HISS gives the (100) facet of Ti4N3 [I4/mmm, No. 139] (thickness t = 4.2 Å) (remark: doubtful) a work function of 2.8 eV. HSE06+D3(BJ) predicts that S on the Te site (STe) (next to 3 Sb) in BiSb2Te3 [P-3m1, No. 164] (1 out of 24) has a substitution energy of 0.0 eV. HSE12s+SOC gives the (100) surface of BaCuBSe3 [C2/m] (15.4 Å film) (remark: doubtful: the cells may differ in a second way, such as a distortion that only some of them made, so their differences needn't come from the stated change) a theoretical smallest direct gap of 1.330 eV. r2SCAN+D3(BJ) predicts that CaYPd4Al2 [P-6m2, No. 187] has a formation energy of -0.9 eV per atom.